Calculated properties

With LAK on r2SCAN geometries, we obtain for a Ga atom (bonded to 4 O; 3.87 Å from the defect) at an O vacancy (charge 0; the missing O was bonded to 3 In and 1 Ga; nearest metals Ga at 1.8 Å, In at 2.0 Å, In at 2.0 Å, In at 2.8 Å and In at 3.6 Å) in indium gallium oxide (amorphous, 1 In per 2 Ga) (remark: such values missed their lab check; a learned potential made the glass) a nuclear quadrupole coupling constant C_Q of ⁷¹Ga of -14.9 MHz.

With PBEsol on r2SCAN geometries, we obtain for an Co atom inserted into amorphous Nb2O5 (in the 0 charge state, mean over the most stable site of each cell) (remark: not checked against measurements; a learned potential made the glass; charge or spin leaves the guest in some cells) a heat of solution relative to bulk Co of 1.26 eV and a solution energy relative to a free Co atom of -4.56 eV.

With DFT-HSE06, we obtain for Y-site Ca adjacent to Y-site Ca (CaY–CaY) in cubic Y2O3 (Ia-3, no. 206) (lowest formation energy configuration for each q) (remark: not checked against measurements) a formation energy change ΔE_form of the defect in charge state 0 for a -1.5% hydrostatic change in cell volume of 105 meV, a formation energy change ΔE_form of the defect in charge state 0 for a +1.5% hydrostatic change in cell volume of -117 meV, an E_f(ε) − E_f(0) for charge state q = 0, biaxial strain ε = -2% in the (001) plane, most favorable orientation of -40 meV, an E_f(ε) − E_f(0) for charge state q = 0, biaxial strain ε = +2% in the (001) plane, most favorable orientation of -407 meV, a ΔE_form (-1% strain, uniaxial stress ∥ [110], q = 0, most stable orientation) of -30 meV and a ΔE_form (+1% strain, uniaxial stress ∥ [110], q = 0, most stable orientation) of -90 meV.

With DFT-r2SCAN, we obtain for an Au atom inserted into amorphous Si3N4 (in the -1 charge state, mean over the most stable site of each cell) (remark: this method missed its lab check; a learned potential made the glass; the guest binds to a flaw of the glass in some cells) a minimum interatomic distance to Au of 2.21 Å.

Calculations on the reaction AlH(hfac)* → Al(hfac)* + H* on Al/Cu-terminated η2-CuAl(001) (axes b < c < a) (hfac: hexafluoroacetylacetonate) with RPBE//rev-vdW-DF2 (remark: this method puts whole depositions too far uphill) yield a surface reaction energy ΔE, each adsorbate in its own cell of 0.54 eV.

Calculations on a C atom (in CH3Cl3W; bonded to 3 H and W) of the adsorbed product of the step O-WCl4* + AlMe3 → O-WMeCl3* + AlMe2Cl (earlier: WCl5 binds at O-H and loses Cl as HCl) on (101) surface of α-cristobalite SiO2 with a single-silanol density of 4.9 nm⁻² (θ = 0.61 nm⁻²) with r2SCAN on r2SCAN+rVV10 geometries (remark: the product may have lower forms) yield a Bader charge on C in the ground state of -0.39 e, a q_Bader(C) with the core hole (hole charge included) of -1.20 e and a Bader electron gain ΔN of the adsorbate in response to core ionization (overestimates the transferred charge) of 0.16.

Calculations on one scandium atom on an unsupported InSe monolayer with one selenium vacancy on the upper side (at the transition state for crossing the sheet) with r2SCAN+rVV10 yield a structural deformation energy of the sheet of 3.71 eV.

With r2SCAN on HSE06 geometries, we obtain for Mg-site Li adjacent to the Mg vacancy (LiMg–VMg) in rock-salt MgO (Q = -1, S = 1, pseudo-C2v symmetry) a sum of Li atomic spin populations of -0.01 electrons, a sum of Mg atomic spin populations of -0.02 electrons and a sum of O atomic spin populations of 2.03 electrons.

With optB88-vdW on rev-vdW-DF2 geometries, we obtain for an ordered monolayer of the phosphonic acid C7H9O3P (R-PO(OH)2 → RPO3H* + ½ H2, R = benzyl) on bare (110)-oriented tantalum surface (coverage 5.21 molecules nm⁻², 2 per surface cell) (remark: this kind of calculation missed its lab check; such changes were mostly too negative; noisy by about 0.05 eV) a work function difference (coated minus uncoated) of -2.52 eV.

With DD-r2SCAN, we obtain for Al-site Na (NaAl) in 2H-AlN (total magnetization (μB): 2 for q = 0, 1 for q = -1, metastable minimum for q = -1) a (0/−) level relative to the valence band maximum of 1.92 eV and a (0/−) level's depth below the conduction band minimum of 4.73 eV.

Calculations on the intermediate in the aqueous cleavage of the Ge-Ge bond of Ge(GeH3)(OH)2-GeH3 (a cluster model of germanium) by HF (1 further explicit water, etchant at 1 mol/L, direct path with no adduct; at this point: with the bond broken and a new group on the center) with ωB97M-V/SMD//B3LYP-D4 yield an IAO-derived charge of the germanium center of 1.40 e, a leaving Ge atom charge (IAO) of -0.34 e and a WBI(Ge–F, new bond) of 0.61.

Calculations on a Ru atom (in C5H5Ru; bonded to 5 C, and to O and 2 Pt of the surface) of the adsorbed product of the step RuCp2 → Ru(C5H5)* + C5H5* on (2×2) phase of fcc-site O on Pt(111) at 1/4 ML coverage (θ = 0.94 nm⁻²) with r2SCAN ΔSCF on r2SCAN+rVV10 geometries (remark: not checked against measurements; the program warned about the relaxation's electronic state; the product may have lower forms; less sure for a transition metal in a compound) yield a core-level Ru 3d5/2 binding-energy shift (relative to Ru bonded to 10 C in gaseous RuCp2, after adding the adsorbate-free surface's work function) of 0.36 eV, an initial-state part of the Ru 3d5/2 shift (relative to Ru bonded to 10 C in gaseous RuCp2, after adding the adsorbate-free surface's work function) of 3.48 eV and a final-state (screening) part of the Ru 3d5/2 shift (relative to Ru bonded to 10 C in gaseous RuCp2, after adding the adsorbate-free surface's work function) of -3.12 eV.

Calculations on an isolated In atom adsorbed on the bare (101) facet of anatase TiO2 with rev-vdW-DF2 (remark: the same calculation in r2SCAN+rVV10 missed its lab check on barriers) yield an adatom migration barrier for hopping in the most favorable direction of 0.350 eV and an adatom migration barrier for hopping in the second most favorable direction of 0.781 eV.

With rev-vdW-DF2//r2SCAN+rVV10, we obtain for the reaction Ca* + F* + SiI4(g) → CaI* + SiFI3(g) at a top Ca atom (originally bonded to 7 F) on CaF2(111) (1.52 nm² cell) (remark: not checked against measurements) a reaction energy ΔE for taking up the ligand of -0.55 eV.

Calculations on Zr-site Sc adjacent to the O vacancy (ScZr–VO) in monoclinic ZrO2 (P2_1/c, no. 14) (lowest formation energy configuration for each q) with DFT-r2SCAN (remark: not checked against measurements) yield a relaxation volume of the defect with charge -1, electron chemical potential at the VBM of -0.7 Å3, a relaxation volume in charge state -1 with the Fermi level at the conduction band minimum of -0.8 Å3, a rate of change of the formation energy with equibiaxial tensile strain in (001), charge -1, Fermi level at the top of the valence band of -40 meV/% and a strain sensitivity of the charged-state formation energy at the VBM, q = -1, uniaxial tensile stress along [100], signed per unit tensile strain of -40 meV/%.

With optB86b-vdW on r2SCAN geometries, we obtain for Au solute in NbN (P-6m2, no. 187) (chemical potentials bounded by the elemental phases or spontaneous vacancy formation, competing compounds not considered) (remark: the same calculation in r2SCAN missed its lab check) an equilibrium activation energy for diffusion by the Nb vacancy mechanism, relative to its most stable site (Nb-rich limit) of 5.88 eV and an equilibrium activation energy Q for diffusion via Nb vacancies in the N-rich limit, measured from its lowest-energy site of 3.21 eV.

With DFT-r2SCAN, we obtain for an In atom (bonded to 5 O; 3.67 Å from the defect) at interstitial H (charge +1; as a hydroxyl; nearest metals Zn at 2.2 Å, In at 2.5 Å, In at 2.7 Å, Zn at 2.8 Å and Zn at 2.9 Å) in indium zinc oxide (amorphous, 1 In per 2 Zn) (remark: such values missed their lab check, which had only other elements; a learned potential made the glass) a ¹¹⁵In C_Q of -169 MHz and a η (EFG) of 0.81.

Calculations on Al solute in HfC (Fm-3m, no. 225) (chemical potentials bounded by the elemental phases or spontaneous vacancy formation, competing compounds not considered) with RPBE on r2SCAN geometries (remark: the same calculation in r2SCAN missed its lab check) yield an equilibrium activation energy Q for diffusion via C vacancies in the Hf-rich limit, measured from its lowest-energy site of 3.30 eV and an equilibrium activation energy for diffusion by the C vacancy mechanism, relative to its most stable site (C-rich limit) of 6.67 eV.

Calculations on Al(C2H5)3* → Al(C2H5)2* + C2H5* over IrAl(110) terminated by Al and Ir, CH2CHCH2 precoverage 2.9 nm⁻² (surface cell area 1.02 nm²) with RPBE//rev-vdW-DF2 (remark: an adsorbed state may be short-lived; it may split as it lands; the barrier may be too high, as the path starts above the reactants' lowest state; the layer rearranges into a higher form than its reference, and a lower one may exist; no saddle was found on the path; the reactant is unbound in this method, so this means little) yield an energy barrier of the proposed pathway from the adsorbed reactant of 1.36 eV.

With r2SCAN molecular dynamics, we obtain for the recoil ejection of Ti from the surface of O/TiN(100) at a coverage of 22.4 atoms/nm² on the initially bare surface (Ti atom 2.15 Å below the topmost atom, with 5 Ti-O bonds to the surface, 14.77 eV recoil along the outward surface normal, 0.71 nm² cell, 0 K, single trajectory) a potential energy change ΔV at 7.18 fs along the trajectory of 2.16 eV, a potential energy change ΔV at 15.03 fs along the trajectory of 3.31 eV, a potential energy change ΔV at 22 fs along the trajectory of 3.91 eV, a potential energy change ΔV at 31.2 fs along the trajectory of 6.23 eV, a potential energy change ΔV at 41.99 fs along the trajectory of 8.23 eV and a potential energy change ΔV at 53.05 fs along the trajectory of 9.51 eV.

With DFT-r2SCAN, we obtain for cleavage fracture on a (100) plane decorated with Cr_Cu substitutional defects in Cu (Fm-3m, no. 225) (chromium sheet concentration 3.92/nm², equivalent to 1 in every 4 primitive planar cells, neutral supercell, split at an interlayer distance of 1.79 Å and then relaxed, Cr on the exposed face) a partial charge on chromium from Bader analysis of 0.64 e, a shortest Cr-Cu interatomic distance of 2.545 Å, a z(Cr) − z(topmost host atom) of 0.26 Å and a local magnetic moment on Cr of 3.56 Bohr magnetons.

With transition-state theory on r2SCAN+rVV10, we obtain for the reaction Ge-Se + H2S → Ge-SH + H-Se of one molecule with one Ge-Se bond in amorphous-phase GeSe2 (attack on Ge bonded to 4 Se, cleaving one typical 2.36 Å bond to Se that bridges 2 Ge at 102°) (remark: not checked against measurements; a learned potential made the glass; may be several orders of magnitude too high; no tunnelling or back reaction) a log10 of the rate constant in s⁻¹ from the pre-reaction complex at 25 °C of 3.7 and a log10 of the number of reactions per bond per second at 25 °C when equilibrated with the gas at 1 bar of -12.6.

With DFT-HSE06, we obtain for interstitial Fe in wurtzite GaN (P63mc) (net spin 5 μB at charge +3 and 4 μB at charge +2) a (3+/2+) level relative to the valence band maximum of 0.16 eV and a (3+/2+) level's depth below the conduction band minimum of 3.05 eV.

Calculations on gaseous MoO2Cl2(NHMe2) (name: dichloro(dimethylamine)dioxomolybdenum) with binary-encounter-Bethe (BEB) theory on G0W0 levels//ωB97X-D3(BJ) (remark: not checked against measurements) yield a total electron impact ionisation cross-section at 12 eV of 0.380 Å², a total electron impact ionisation cross-section at 15 eV of 2.60 Å², a total electron impact ionisation cross-section at 20 eV of 7.61 Å², a total electron impact ionisation cross-section at 30 eV of 14.8 Å², a total electron impact ionisation cross-section at 50 eV of 21.0 Å² and a total electron impact ionisation cross-section at 70 eV of 22.6 Å².